Simulation summary

r²SCAN run on aluminum nitride (P63mc), ordered alloy with gallium at a site fraction x = 1/6 on the aluminum sublattice, wurtzite-type, uncharged Al5GaN6 cell in space group P31m, under pure shear stress along [-12-10] on (10-10), remaining stresses relaxed (remark: on a k-mesh that may miss the band edges) finished: calculated band gap (from the highest filled to the lowest empty level, so zero if the guest adds carriers, at 0% shear strain) = 4.43 eV, calculated band gap (from the highest filled to the lowest empty level, so zero if the guest adds carriers, at 1.4% shear strain) = 4.43 eV, calculated band gap (from the highest filled to the lowest empty level, so zero if the guest adds carriers, at 3.5% shear strain) = 4.42 eV, calculated band gap (from the highest filled to the lowest empty level, so zero if the guest adds carriers, at 7% shear strain) = 4.28 eV, calculated band gap (from the highest filled to the lowest empty level, so zero if the guest adds carriers, at 10.5% shear strain) = 4.13 eV, calculated band gap (from the highest filled to the lowest empty level, so zero if the guest adds carriers, at 14% shear strain) = 3.98 eV
r²SCAN run on carbon (Fd-3m), sheared along [001] on (110), cell otherwise free to relax (remark: on a k-mesh that may miss the band edges) finished: calculated band gap (at 0% shear strain) = 4.36 eV, calculated band gap (at 1.4% shear strain) = 4.34 eV, calculated band gap (at 3.5% shear strain) = 4.27 eV, calculated band gap (at 7% shear strain) = 3.98 eV, calculated band gap (at 10.5% shear strain) = 3.51 eV, calculated band gap (at 14% shear strain) = 2.76 eV
HSE06 on r²SCAN geometries run on silicon (Fd-3m), tensile loading in the [111] direction, uniaxial stress state (remark: on a coarse k-mesh that may miss the band edges) finished: band gap (at r2SCAN's highest stress) = 0.00 eV
r²SCAN run on germanium (Fd-3m), (111) cleavage through a layer of interstitial H, 14.31 H atoms/nm² (2 per primitive in-plane cell), charge-neutral supercell, cleaved between atomic layers 2.46 Å apart (remark: the guests by themselves already part the crystal; on a k-mesh that may miss the band edges) finished: calculated band gap (at a rigid opening of 2.2 Å) = 0.58 eV